β-Si₃N₄(0001) with F and NH coverages of 6.0 and 6.0 nm⁻², etch step (*N)2SiF2 + HF(g) + HF(g) → (*N)SiF3 + *NH + HF(g) (HF breaking the Si-N back bond, with a second HF as the proton's relay; once the site has reacted with 1 HF; the site also has a dative bond to *NH2), computational cell spanning 1.50 nm² in the surface plane | r2SCAN+rVV10 (remark: other bonds change too) | change in the cell's outward dipole (after the step, with any gaseous product gone, from the surface before the step) 0.03 e Å
low-cristobalite SiO₂(101) carrying 4.9 single (Q³) SiOH groups per 100 Å², reaction O-H* + Al(NMe2)3 → O-Al(NMe2)2* + HNMe2 (first ligand exchange), calculated in a cell of 1.63 square nanometers | r2SCAN+rVV10 | change in the cell's outward dipole (after the step, with any gaseous product gone, from the surface before the step) 0.52 e Å
F-terminated Si(110) (one F per surface Si atom), etch step (*Si)(*SiF)2SiF + F2(g) → (*Si)(*SiF)SiF2 + *SiF2 (F2 breaking the Si-Si chain bond), computational cell spanning 1.25 nm² in the surface plane | r2SCAN+rVV10 (remark: the molecule's second half may instead land elsewhere or escape) | change in the cell's outward dipole (with the products adsorbed, from the surface before the step) -0.03 e Å
H-terminated Ge(111) (one H per surface Ge atom), etch step (*Ge)GeH2F + HF(g) → *GeH + GeH2F2(g) (HF breaking the last Ge-Ge back bond), computational cell spanning 1.25 nm² in the surface plane | r2SCAN+rVV10 | change in the cell's outward dipole (at the transition state, from the surface before the step) 0.03 e Å | Hirshfeld charge of the reacting F atom (at the transition state) -0.24 e | Hirshfeld charge of the reacting H atom (at the transition state) 0.01 e | change in the cell's outward dipole (after the step, with any gaseous product gone, from the surface before the step) 0.09 e Å